DFT results

According to PBEsol + Kubo-Greenwood, randomly placed interstitial O atoms in CoSi (P213) (12.0 per 100 lattice sites, begun with parallel moments, atoms at rest, averaged over directions) (remark: not checked against measurements; unreliable and perhaps mostly an artifact, as the method gives even the perfect crystal a sizable resistivity; the host has few or slow carriers, so it may be off severalfold; functionals differ widely on it; a cell changed shape, which a film might not allow; not fully relaxed) has a residual resistivity of one spin channel alone (spin parallel to the starting moments) of 660 μΩ cm and a residual resistivity of one spin channel alone (spin antiparallel to the starting moments) of 730 μΩ cm.